Calculated properties

A Si atom (bonded to 2 O at 1.64 to 1.66 Å, 1 C at 2.00 Å and 1 Si at 2.53 Å; 1.4 Å from the defect's centre; 1.3 Å into the amorphous SiO2 from the interface at the C face (000-1) of 4H-SiC) at an O vacancy (charge 0; 1.5 Å into the amorphous SiO2 from the interface at the C face (000-1) of 4H-SiC) in a stack of SiO₂/4H-SiC structure (polar faces) after nitridation was studied in HSE (remark: one small model of the interface), where its intrinsic-atomic-orbital (IAO) charge of Si (ground state) equals 1.20 e.